The reaction [C6H6N]* + Hf(NMe2)4 → NMe2* + [C6H6N]Hf(NMe2)3 (Hf(NMe2)4 = tetrakis(dimethylamido)hafnium) at a full inhibitor layer of aniline (bound by aniline + OH* → C6H6N* + H2O; 4.3 per nm²), less one molecule per cell, on amorphous InGaZnO4 surface bearing 6.9 OH groups per nm² (1.16 nm² slab cell, gas phase at 10 Pa) was studied in transition-state theory on r²SCAN+rVV10 (remark: not checked against measurements; may be too low, as electrons probably enter the slab's coarsely sampled conduction band; one patch of a glass that a learned potential made; the slab has a lower form; with estimated vibrations), where its log10 of the net rate per site in s⁻¹, ignoring competing reactions (150 °C) equals -26.6, its log10 of the net rate per site in s⁻¹, ignoring competing reactions (250 °C) equals -22.8 and its log10 of the net rate per site in s⁻¹, ignoring competing reactions (350 °C) equals -20.1.